First-principles data

MACE-MPA-0 (machine-learned potential) gives IrN2PtSr2 (space group Pmmm, #47) (remark: without LO-TO splitting) a maximum zone-center phonon frequency (no LO-TO splitting) of 749 1/cm.

MACE-MPA-0 (machine-learned potential) predicts that gamma-caesium lead triiodide (biaxially strained by -1% in the (001) plane) (remark: without LO-TO splitting) has a maximum zone-center phonon frequency (no LO-TO splitting) of 125 1/cm.